Calculations on randomly placed I atoms on Ir sites in Ir (Fm-3m) (5.8 per 100 lattice sites) with DFT (PBEsol) yield a mass per unit volume of 21.5 g/cm3 and a volumetric strain with respect to the ideal crystal with an equal number of sites (error bar of at least 0.5 percentage points) of 3.3 %.
With RPBE//rev-vdW-DF2, we obtain for the reaction CHC(CH)N* → CHCCH* + N* on Co/Si-terminated CoSi2(110) (remark: not checked against measurements) a reaction energy with each species adsorbed separately of 1.28 eV.
Calculations on the decomposition of Co(CH2CHCH2)(CO)3* to Co(CH2CHCH)(CO)3* + H* over Co/Si-terminated CoSi(100) in the presence of preadsorbed atomic chlorine (6.4 atoms/nm²) (1.56 nm² cell) with harmonic transition-state theory on r2SCAN+rVV10//rev-vdW-DF2 (remark: the same calculation in rev-vdW-DF2 missed its lab check on clean surfaces' barriers; the surface itself rearranges; the energy of spin polarization is rev-vdW-DF2's; the layer rearranges into a higher form than its reference, and a lower one may exist; the barrier may be too high, as the path starts above the reactants' lowest state; the slab's lower magnetic state isn't used; may be too fast, as any rise to the separated fragments isn't counted) yield a log₁₀ of the forward rate constant kf (s⁻¹) at 200 °C of 7.1, a log₁₀ of the forward rate constant kf (s⁻¹) at 300 °C of 8.4 and a log₁₀ of the forward rate constant kf (s⁻¹) at 400 °C of 9.4.
With HISS, we obtain for nitrogen on oxygen's site with extra hydrogen near the interface of amorphous SiO2 on amorphous InGaZnO4, model 2 (1.5 Å into the amorphous InGaZnO4 from interface 1) (remark: one site in one model; the passivant doesn't stay bonded at the defect; includes a wider rearrangement of the stack; an unsure charge correction; the same calculation in HSE06 missed its lab check) a trap energy ET − EV for the +5/0 transition, with respect to the a-InGaZnO4 valence band of 2.10 eV.
With r2SCAN with semicore states, we obtain for an In atom (bonded to 6 O at 2.11 to 2.34 Å) in amorphous 5:1:6 indium-gallium-zinc oxide (defect-free, quenched sample 6) (remark: such values missed their lab check, which had only other elements; a learned potential made the glass) a C_Q (e²qQ/h) of ¹¹⁵In of -137 MHz.
With RPBE-D3//r2SCAN+rVV10, we obtain for NF3 adsorbed on amorphous HfO2 with 6.7 F per nm² (coverage 0.84 per nm², intact) (remark: not checked against measurements; one small patch, and a learned potential made the glass; the surface is metastable, as it has a lower form; at best metastable, as a reacted form is lower in r2SCAN+rVV10) an E_slab+ads − E_slab − E_ads,free of -0.22 eV.
Calculations on gaseous GeMe3(NEt2) (name: (diethylamino)trimethylgermane) with G0W0@ωB97X-D3(BJ)//ωB97X-D3(BJ) (remark: not checked against measurements) yield a vertical ionization energy from occupied level 15 (counted from the HOMO, degenerate levels as one) of 20.6 eV, a vertical ionization energy from occupied level 16 (counted from the HOMO, degenerate levels as one) of 21.9 eV, a vertical ionization energy from occupied level 17 (counted from the HOMO, degenerate levels as one) of 22.5 eV, a vertical ionization energy from occupied level 18 (counted from the HOMO, degenerate levels as one) of 22.9 eV, a vertical ionization energy from occupied level 19 (counted from the HOMO, degenerate levels as one) of 24.1 eV and a vertical ionization energy from occupied level 20 (counted from the HOMO, degenerate levels as one) of 27.2 eV.
Calculations on In substituting for As near the interface between HfO2 and In-terminated InAs(001) (8.2 Å into the InAs from interface 1, the upper cation-terminated (001) face of InAs against HfO2, at a site bonded to 4 In) with HSE06 hybrid DFT (remark: one site in one model; shallow levels aren't counted) yield a most stable defect charge state with the Fermi energy at the valence-band maximum of InAs of 2 e and a thermodynamically stable charge state at EF = E_CBM in InAs of 0.00 e.
Calculations on one N2 molecule in MgSiO3 in non-crystalline form with r2SCAN on r2SCAN+rVV10 geometries (remark: not checked against measurements; a learned potential made the glass; in some cells a lower path may be missing, or the top is approximate, as no saddle converged, or counted from a lower form of the glass, or one of the path's saddles is unconfirmed, so the barrier may be too low) yield an energy barrier for permeation from the gas phase to the highest saddle point on the most favourable path through the glass, median across 5 simulation cells of 3.30 eV and a median percolation barrier for diffusion through 5 glass cells, each measured from its deepest site of 3.21 eV.
Calculations on the gas-phase ligand exchange Al(CH3CH(CH3)O)(CH3)2 + GeH4 → AlH(CH3CH(CH3)O)(CH3) + GeH3CH3 with transition-state theory with Eckart tunneling on ωB97M-V//ωB97X-D3(BJ) (remark: not checked against measurements) yield a common logarithm of the high-pressure limiting rate coefficient in cm³ molecule⁻¹ s⁻¹ at 100 °C of -33.8, a common logarithm of the high-pressure limiting rate coefficient in cm³ molecule⁻¹ s⁻¹ at 200 °C of -29.8, a common logarithm of the high-pressure limiting rate coefficient in cm³ molecule⁻¹ s⁻¹ at 300 °C of -27.1 and a common logarithm of the high-pressure limiting rate coefficient in cm³ molecule⁻¹ s⁻¹ at 400 °C of -25.2.
Calculations on a C atom (bonded to 3 H and Al) of intact adsorbed AlMeCl2 on Si(100)-2×1 surface saturated with H–Si–Si–OH dimers, all oriented the same way within a row (coverage 0.85 per nm²) with r2SCAN ΔSCF on r2SCAN+rVV10 geometries (remark: not checked against measurements; the surface is metastable, as it has a lower form) yield a core-level C 1s binding-energy shift (relative to C bonded to 3 H and Al in gaseous AlMeCl2) of -2.14 eV, an initial-state part of the C 1s shift (relative to C bonded to 3 H and Al in gaseous AlMeCl2) of -1.10 eV and a final-state (screening) part of the C 1s shift (relative to C bonded to 3 H and Al in gaseous AlMeCl2) of -1.04 eV.
Calculations on an interstitial H atom paired with Ta substituting for Zr (H_i–Ta_Zr) in baddeleyite (ZrO2) (charge -1, spin 1/2, about C1 symmetry, nucleus: O with 2 Zr at 2.02 to 2.11 Å, 1 Ta at 2.09 Å and 1 H at 2.15 Å, 2.09 Å from the atom with the most spin) with HSE06 hybrid DFT yield a ¹⁷O isotropic hyperfine coupling constant of 3.38 MHz, an electron–nuclear dipolar coupling constant T for ¹⁷O (A∥ = A_iso + 2T) of -3.38 MHz, a ¹⁷O quadrupole coupling constant of -2.00 MHz, an EFG asymmetry parameter η of 0.62, a Voronoi atomic spin population ρ of 0.036 electrons and a l = 1 component of the spin population in the atom's PAW sphere of 0.003 electrons.
With G0W0@ωB97X-D3(BJ)//ωB97X-D3(BJ), we obtain for gaseous GaMe(NiPr2) (name: (diisopropylamido)(methyl)gallium) (remark: not checked against measurements) a vertical ionization energy from occupied level 1 (counted from the HOMO, degenerate levels as one) of 7.2 eV, a vertical ionization energy from occupied level 2 (counted from the HOMO, degenerate levels as one) of 8.0 eV, a vertical ionization energy from occupied level 3 (counted from the HOMO, degenerate levels as one) of 10.0 eV, a vertical ionization energy from occupied level 4 (counted from the HOMO, degenerate levels as one) of 10.4 eV, a vertical ionization energy from occupied level 5 (counted from the HOMO, degenerate levels as one) of 11.6 eV and a vertical ionization energy from occupied level 6 (counted from the HOMO, degenerate levels as one) of 12.0 eV.
With LAK on r2SCAN geometries, we obtain for an O atom (bonded to 2 In and 1 Zn; to 2 In and 2 Zn without the defect; 3.92 Å from the defect) at an O vacancy holding one H (charge +1; as H on metal; the missing O was bonded to 2 In and 1 Zn; nearest metals Zn at 1.8 Å, In at 2.0 Å, In at 2.3 Å, In at 3.2 Å and Zn at 3.5 Å) in a-InZnO (In:Zn = 1:2) (remark: such values missed their lab check; a learned potential made the glass; the sign means little, as η is near 1) an oxygen-17 quadrupolar coupling C_Q of 3.76 MHz.
Calculations on the reaction O-Ta(NMe2)4* + H2O → O-Ta(NMe2)3(OH)* + HNMe2 (co-reactant's ligand exchange; following O-H* + Ta(NMe2)5 → O-Ta(NMe2)4* + HNMe2; the grafted Ta is bonded to one O of the surface) on hydroxylated α-Al2O3 (0001) with a bridging OH density of 15.3 nm⁻² (1.37 nm² cell) with RPBE//r2SCAN+rVV10 (remark: not checked against measurements) yield a ΔE_ads of the pre-reaction complex (negative when bound) of -0.18 eV, a net energy change from isolated reactants to isolated products of -1.32 eV, a relative energy of the adsorbed product state before desorption (separated reactants = 0) of -0.87 eV and a volatile by-product desorption energy of -0.44 eV.
Calculations on Au substituting for B (AuB) in cubic BP with r2SCAN meta-GGA yield a gold Bader net charge at a total defect charge of +2 of -0.25 e, a gold Bader net charge at a total defect charge of +1 of -0.33 e, a gold Bader net charge at a total defect charge of 0 of -0.42 e and a gold Bader net charge at a total defect charge of -1 of -0.49 e.
With harmonic transition-state theory on rev-vdW-DF2, we obtain for the reaction RhCl3* → RhCl2* + Cl* on Si-terminated MnP-type RhSi(011) (axes b < a < c) precovered with 7.6 CH3 per nm² (1.58 nm² cell) (remark: this method missed its lab check on clean surfaces' barriers; the layer rearranges into a higher form than its reference, and a lower one may exist; the search may have missed a lower arrangement of the layer; may be too fast, as any rise to the separated fragments isn't counted) a log₁₀ of the forward rate constant kf (s⁻¹) at 200 °C of 8.9, a log₁₀ of the forward rate constant kf (s⁻¹) at 300 °C of 9.5, a log₁₀ of the forward rate constant kf (s⁻¹) at 400 °C of 9.9 and a log10(reaction probability per collision from the gas) at 300 °C, site blocking by the layer ignored of 0.0.
Calculations on the gas-phase abstraction reaction of CrO2Cl2 with CH3 to give CrO2Cl and CH3Cl with ωB97M-V//ωB97X-D3(BJ) yield a transmission coefficient κ (Eckart tunneling, highest TS, 100 °C) of 1.1, a transmission coefficient κ (Eckart tunneling, highest TS, 200 °C) of 1, a transmission coefficient κ (Eckart tunneling, highest TS, 300 °C) of 1 and a transmission coefficient κ (Eckart tunneling, highest TS, 400 °C) of 1.
Calculations on N on O's site next to Zn on In's site in bixbyite In2O3 (Ia-3) (charge +3, spin 1/2, on the In site with 6 O at a mean 2.19 Å, about C1 symmetry) with HSE06 hybrid DFT yield a sum of In atomic spin populations of 0.03 electrons, a sum of N atomic spin populations of 0.59 electrons, a sum of O atomic spin populations of 0.35 electrons and a sum of Zn atomic spin populations of 0.03 electrons.
Calculations on gaseous IrF2Cl (name: chlorodifluoroiridium) with binary-encounter-Bethe (BEB) theory on G0W0 levels//ωB97X-D3(BJ) (remark: not checked against measurements) yield a maximum of the total ionization cross section σ_ion(E) for electron collisions of 11.3 Å² and an electron energy at which the ionization cross section peaks of 87 eV.
Calculations on a C atom (in C4H10O3P; bonded to 3 H and C) of reacted BuPO3H2 (split into C4H10O3P (on Mo) and H (on O)) on Mo(110) with half a monolayer of O adsorbed at three-fold hollows in a (2×1) pattern (coverage 0.55 per nm²) with RPBE ΔSCF on r2SCAN+rVV10 geometries (remark: not checked against measurements; other products may be lower; the hole is probably overscreened in this small cell) yield a core-level C 1s binding-energy shift (relative to C bonded to 3 H and C in gaseous BuPO3H2, after adding the adsorbate-free surface's work function) of -0.46 eV.
With PBE0-D3(BJ) on r2SCAN+rVV10 geometries, we obtain for the reaction Ga-O + NH3 → Ga-NH2 + H-O of one molecule with one Ga-O bond in amorphous Ga2O3 (mean over 3 typical bonds) (remark: barely checked against measurements; a learned potential made the glass; probably about 0.2 eV too low, to judge by coupled cluster on molecules; the search is unsure in glasses with a metal; at some sites the attacked bond doesn't fully break; a higher saddle may lie on the way; at some sites it includes a lasting rearrangement of the glass) a relative TS energy ΔETS (w.r.t. the gas-phase reactant and guest-free glass) of 2.26 eV.
With G0W0@r2SCAN + r2SCAN relaxation energies, we obtain for an interstitial Pd atom (Pd_i) in HfZrO4 (hafnium zirconium oxide) (Cmmm) (remark: a lower state may be missing; less sure for a partly filled d or f shell; the host's gap may be too narrow; not converged with the cell's size; not checked against measurements) an E(+3/+2) - E_VBM of 1.76 eV and an E(0/-2) - E_VBM of 4.78 eV.
Calculations on SiH3SiHSiH3/NiSi(111) (Ni/Si termination, acac precoverage 1.9 × 10¹⁴ cm⁻²) (1.54 nm² cell, acac: acetylacetonate) with r2SCAN+rVV10//rev-vdW-DF2 (remark: the same calculation in rev-vdW-DF2 missed its lab check on clean surfaces) yield an E_f (vs. SiH4(g), H2(g)) of -1.07 eV.